| Formula | Space group | System | Theory | Remark | Result |
|---|---|---|---|---|---|
| In2Ge2S7 | Fd-3m | - | r2SCANh | doubtful: the run may have ended in a false, metastable or unconverged electronic or spin state | calculated minimum direct band gap 0.207 eV |
| Ag5Te2Se | C2/c | - | LDA | doubtful: the average over energy may be far from the value at the Fermi level itself, and can even change the other way | electronic density of states near the Fermi level (within about 0.4 eV) 0.368 states/eV per atom |
| MgAu5Ag2 | I4/mmm | +1.5% biaxial strain in the (100) plane | PET-OMAD-S (machine-learned potential) | - | volume per atom 17.0 Å^3/atom |
| Ta3NbMo2 | P4/mmm | - | r2SCAN | - | lattice parameter a 3.238 Å; c lattice constant 9.816 Å; mass per unit volume 13.36 g/cm^3; avg. NN distance rNN 2.791 Å |
| MnIn2S2Se2 | C2 | ferromagnetic alignment | PBEsol | - | largest local magnetic moment (spin contribution) 4.149 μB |
| SnGe4Se3Te2 | I4mm | (110) plane strained biaxially by +2% | HSEsol | - | calculated minimum direct band gap 0.721 eV |
| Ga4AlAsP4 | Imm2 | - | PET-OMat-S (machine-learned potential) | - | ΔHf -0.44 eV atom⁻¹ |
| ErPSe4 | I41/amd | - | HSE06 | - | net magnetization 0.50 μ_B/atom |
| KMgCuTe2 | P2/c | - | PBEsol+D3(BJ) | doubtful | hole effective mass (harmonic mean over directions) 1.086 m_e |
| MgZn6S6Se | R3m | - | PET-OMat-S+D3(BJ) (machine-learned potential) | - | ΔHf -0.92 eV atom⁻¹ |
| PtNi2Te3Se3 | R3 | - | TM | doubtful: it includes the strain energy of another functional's geometry | ΔHf -0.30 eV atom⁻¹ |
| SnTaVS6 | P-31m | - | rev-vdW-DF2 | not the ground state | ΔHf -0.82 eV atom⁻¹ |